Computed values

At the HSE06 on r²SCAN geometries level, a Ga atom (neighbours O at 1.85, 1.85 and 1.88 Å; H at 1.64 Å; nearest metal Ga at 3.03 Å; 1.64 Å from the defect) at an O vacancy holding two H (charge +2; as one H on metal and a hydroxyl; the missing O was bonded to 1 In, 1 Ga and 1 Zn; nearest metals Ga at 1.8 Å, In at 2.1 Å, Zn at 2.6 Å, Ga at 3.1 Å and Zn at 3.8 Å) in amorphous InGaZnO4 of low density (4.75 g/cm³) (remark: such values missed their lab check; a learned potential made the glass) shows a quadrupole coupling C_Q of ⁷¹Ga of 11.1 MHz and a field-gradient asymmetry η of 0.64.